Computed values

compound, space group, case, theory, remark, CBM effective mass [m_e]
orthorhombic In3Al2B3P8, "P222, No. 16", (010)-plane biaxial strain: -1%, DFT-r2SCAN, -, 0.58
triclinic SrVSbO6, "P-1, No. 2", "P-1-type order, 67% pairs of dissimilar atoms", DFT-r2SCAN, doubtful, 3.32
monoclinic Li2SnGeS4, "Cm, No. 8", -, DFT-r2SCAN, -, 0.50
monoclinic CdZnSiO4, "P2/m, No. 10", -, DFT-PBEsol, -, 0.24
tetragonal KMg4PAs2, "P4/mmm, No. 123", at 3 GPa, DFT-PBEsol, doubtful, 0.29
LaTaO4, Cmc21, "+3% uniaxial strain along [100], other dimensions held", DFT-PBEsol, -, 1.19
triclinic C6H6N4O2, "P-1, No. 2", "(100)-plane biaxial strain: +2%, cell clamped out of plane", HISS, doubtful, 2.13
orthorhombic CTe2, "Pnma, No. 62", -, HSE06+D3, -, 0.88